| Compound | Case | Method | Remark | Result |
|---|---|---|---|---|
| reaction Mo(C6H6)2* → Mo(cyclo[CCHCHCHCHCH])(C6H6)* + H* on Mo(321) precovered with 10.8 O per nm² | 1.67 nm² cell | harmonic transition-state theory on optB88-vdW//rev-vdW-DF2 | the same calculation in rev-vdW-DF2 missed its lab check on clean surfaces' barriers; includes a transfer of charge that depends on the cell, and is probably overstated; an adsorbed state may be short-lived; it may split as it lands; may be too fast, as any rise to the separated fragments isn't counted | lg(k_fwd/s⁻¹) at 200 °C 5.0; lg(k_fwd/s⁻¹) at 300 °C 6.3; lg(k_fwd/s⁻¹) at 400 °C 7.2 |
| reaction AlH3(N(CH3)3)* → AlH3* + N(CH3)3* on Al-terminated Al3Ta(110) precovered with 7.2 Br per nm² | 1.4 nm² cell | rev-vdW-DF2 | this method missed its lab check on clean surfaces' barriers; the layer has a lower arrangement that the search missed; the surface itself rearranges; may include a further rebuilding of the surface; the saddle is mainly another motion than the bond's breaking; it binds differently on the clean surface | transition-state energy relative to that on the clean surface, both referenced to the gas phase 0.61 eV |
| clean AlN (101̄0) facet | reaction SiH4(g) → SiH3* + H* (dissociative adsorption; SiH3 goes to the Al atom and H to the N atom) at two top atoms that face each other across a trough (bare Al and bare N), 1.23 nm² cell | r²SCAN+rVV10 | not checked against measurements | adsorption energy prior to reaction, negative for binding -0.55 eV; energy of reaction, from isolated reactants to product -1.58 eV |
| AlEt3 adsorbed on hydroxylated wurtzite ZnO(0001), with 5.6 bridging OH per nm² | coverage 0.92 per nm², intact | r²SCAN+rVV10 | the slab has an unscreened polarization field; at best metastable, as a reacted form is lower in r2SCAN+rVV10; a bond of the surface opens | q_ads (Bader, net) 0.07 e; shift in the local vacuum level above the surface upon adsorption 1.39 eV |